First-principles data

[LAK on r2SCAN geometries] In-Ga-Zn oxide (amorphous, 1:1:4 metal atomic ratio), O atom (bonded to 2 In and 1 Zn; 2.79 Å from the defect) at interstitial H (charge -1; as a hydroxyl; nearest metals Zn at 2.5 Å, Zn at 2.6 Å, In at 2.7 Å, In at 2.8 Å and Zn at 2.9 Å) (remark: such values missed their lab check; a learned potential made the glass; it may ionize in a larger cell; metals trap two of the electrons, and in HSE06 such forms are almost never as stable as charge +1): quadrupole coupling C_Q of ¹⁷O = 3.26 MHz
[rev-vdW-DF2] reaction MoCp(CO)(NO)* → MoCp(NO)* + CO* on Mo(110) (remark: this method missed its lab check): activation barrier from the adsorbed reactant = 0.92 eV
[r2SCAN meta-GGA] Ti on the Al sublattice at the Σ9 (221)[1-10] symmetric tilt GB of CsCl-ordered NiAl, solute coverage of one atom per 0.74 nm² (remark: not checked against measurements; the cut leaves faces that lie above the crystal's plain ones): Rice-Wang change in the work of separation per solute atom (negative if embrittling) (solute at its most stable site on either fracture surface) = 0.20 eV, change in the work of separation per area (solute at its most stable site on either fracture surface) = 0.04 J/m², free-surface segregation energy from a substitutional site in bulk NiAl (negative if bound) (solute at its most stable site on either fracture surface) = -0.33 eV
[optB88-vdW//rev-vdW-DF2] SiF2 on Ni-terminated δ-Ni2Si(100), axes b < a < c (remark: the same calculation in rev-vdW-DF2 missed its lab check): adsorption energy (negative if bound) = -2.18 eV, formation energy (against HF(g), SiH4(g) and H2(g)) = -3.37 eV
[ωB97X-D3(BJ)] gaseous Al(EtCp), name: (ethylcyclopentadienyl)aluminium: zero-point energy = 3.850 eV
[r2SCAN-D4//ωB97X-D3(BJ)] the gas-phase dissociation MoOClBr → MoOBr + Cl (remark: not checked against measurements): bond dissociation energy at 0 K = 4.46 eV
[r2SCAN+rVV10] amorphous SiOC (9 at.% C, no H, modeled as Si42C10O64), reaction Si-O + NH3 → Si-NH2 + H-O of one molecule with one Si-O bond, pre-reaction complex at one 1.67 Å bond chosen for a low-energy transition state, attacked Si bonded to 4 O, leaving O bonded to 2 Si, Si–O–Si angle 158° (remark: the glass is a bond-switching model; other bonds change too): Bader charge of the attacked Si = 3.26 e, Bader charge of the leaving O = -1.64 e, Bader charge of the molecule's N = -1.29 e, Bader charge of the transferred H = 0.46 e
[ωB97X-D3(BJ)] gaseous IrClBr2⁻, doublet, anion of: dibromochloroiridium (remark: a ground state's spin is unsure): zero-point energy = 0.068 eV